| compound | space group | case | functional | result |
|---|---|---|---|---|
| Ni-Al compound Ni2Al3 | P-3m1 | cleavage fracture on (10-10) planes, D5_13 structure, cut at an interplanar spacing of 1.16 Å, one fracture surface Al-terminated, the other terminated by both Ni and Al | DFT (r2SCAN) | rigid-body separation energy E_sep at a crack opening of 0.15 Å 0.111 J/m2; rigid-body separation energy E_sep at a crack opening of 0.3 Å 0.379 J/m2; rigid-body separation energy E_sep at a crack opening of 0.45 Å 0.731 J/m2; rigid-body separation energy E_sep at a crack opening of 0.6 Å 1.116 J/m2; rigid-body separation energy E_sep at a crack opening of 0.8 Å 1.631 J/m2; rigid-body separation energy E_sep at a crack opening of 1.05 Å 2.211 J/m2 |
| Cu | Fm-3m | decohesion at a (100) layer of chromium atoms substituting for copper, 1 Cr per 4 primitive in-plane unit cells (planar density 3.92 × 10¹⁴ cm⁻²), electrically neutral cell, fracture plane between layers initially 1.79 Å apart | DFT (r2SCAN) | rigid-body separation energy E_sep at a crack opening of 0.25 Å 0.250 J/m2; rigid-body separation energy E_sep at a crack opening of 0.45 Å 0.656 J/m2; rigid-body separation energy E_sep at a crack opening of 0.58 Å 0.953 J/m2; rigid-body separation energy E_sep at a crack opening of 0.65 Å 1.115 J/m2; rigid-body separation energy E_sep at a crack opening of 0.9 Å 1.663 J/m2; rigid-body separation energy E_sep at a crack opening of 1.4 Å 2.490 J/m2 |